SiC (carborundum) [#186], Mg substituting for Si at the C-core basal-plane 90° Shockley partial, 4H polytype, Burgers vector 1/3⟨1-100⟩, line along ⟨11-20⟩, glide plane (0001), core structure: glide set, with the single-period reconstruction, one defect per 12.3 Å of line / HSE06 on r2SCAN geometries (remark: not checked against measurements) / thermodynamically stable defect charge state at the core, midgap Fermi level -1 e / lowest-formation-energy charge state in the bulk crystal, EF at midgap -2 e / (0/-1) transition level above the bulk valence band maximum for the defect at the dislocation core 1.37 eV / (-1/-2) transition level above the bulk valence band maximum for the defect at the dislocation core 1.61 eV / Fermi level above the bulk VBM at which the defect in the bulk changes between charge states +1 and 0 0.32 eV / Fermi level above the bulk VBM at which the defect in the bulk changes between charge states 0 and -1 0.68 eV